Cu2NI (space group C2, monoclinic) / PET-OMAD-S (machine-learned potential) / formation energy: 0.30 eV/atom
Bi3ScSb4Se4Te8, 2D sheet / DFT-PBE / formation energy: -0.38 eV/atom
ordered Y2Se0.5S0.5Te2 (space group Imm2, orthorhombic) / DFT-PBE / formation energy: -1.48 eV/atom
ordered Na0.5Li0.5Ta0.5Nb0.5O3 (space group R3, rhombohedral) / DFT-PBE (remark: doubtful: it includes the strain energy of another functional's geometry) / formation energy: -2.57 eV/atom